TaC [Fm-3m], titanium diffusing interstitially | DFT (r2SCAN) | net Bader charge of the Ti atom in the transition state 1.14 e | local magnetic moment on Ti in the transition state 0.0 μB | saddle-point relaxation volume 22.4 Å3 | minimum Ti-C distance at the transition state 1.92 angstrom | minimum Ti-Ta distance at the transition state 2.13 angstrom